First-principles data

crystal, system, theory, WBI of the Mo–O bond to the leaving group, IAO atomic charge at the Mo centre [e], IAO charge on the leaving O [e]
TS3 for Mo–O bond cleavage in MoO2(OH)-OMoO2OH (MoO3 cluster model) by aqueous H2PO4⁻, "3 further explicit waters, etchant at 1 mol/L, a path on which the metal first binds the new group; at this point: Mo-O breaks", ωB97M-V/SMD//B3LYP-D4, 0.03, 1.91, -0.84